When fergusonite YNbO₄ (C2/c) is calculated with HSE06@PBE, the theoretical smallest direct gap is 5.753 eV. Experiment gives it an optical gap of 4.4 eV (luminescence excitation spectrum).